DFT results

r2SCAN run on rhombohedral Ta2Nb2C3 in R3m, No. 160 finished: density of states within about 0.4 eV of the Fermi energy = 0.310 states/eV per atom
r2SCAN+rVV10 run on tetragonal CuSn3O4 in P4mm, No. 99, aluminum substituting for tin (site 3 of 3), with 16.7% aluminum finished: density of states within about 0.4 eV of the Fermi energy = 0.093 states/eV per atom
WC run on θ-TaN in P-6m2 finished: density of states within about 0.4 eV of the Fermi energy = 0.058 states/eV per atom
PBE run on Pd2Si in P31m finished: density of states within about 0.4 eV of the Fermi energy = 0.198 states/eV per atom